compound	space group	system	method	remark	net unpaired spin on all hafnium atoms combined [electrons]	net unpaired spin on all oxygen atoms combined [electrons]	net unpaired spin on all zirconium atoms combined [electrons]
HfO2 (hafnium dioxide)	Pca21, orthorhombic	Zr_Hf–V_O pair, q = -1, S = 1/2, 4-fold coordinated O site with a mean Hf–O distance of 2.18 Å, approximate C1 symmetry	DD-PBE0 on HSE06 geometries	the electron may be partly the host's own	0.35	0.28	0.38